* WSi2 (I4/mmm), Sc on W's site: r2SCAN Bader charge on Sc 1.31 e, Sc site moment, m(Sc) 0 Bohr magnetons, Ω$_{rel}$ 6.2 Å³, minimum Sc-Si distance 2.62 Å, minimum Sc-W distance 3.21 Å